[GGA-PBEsol] stannite Cu2HgSiTe4 (I-42m): shear elastic modulus = 23 GPa, elastic modulus = 61 GPa
[r2SCAN meta-GGA] tetragonal ScCoAl5 (P4/mmm): shear elastic modulus = 81 GPa, elastic modulus = 196 GPa
[r2SCAN meta-GGA] cubic Mn3GeC (Pm-3m): shear elastic modulus = 62 GPa, elastic modulus = 154 GPa
[r2SCAN meta-GGA] cubic Rb2NaYCl6 (Fm-3m): shear elastic modulus = 12 GPa, elastic modulus = 31 GPa